{"formula": "CoPd2Fe", "sg": "P2/m", "xc": "DFT-PBEsol", "average distance from the Fe site to its 12 nearest neighbors [Å]": 2.639}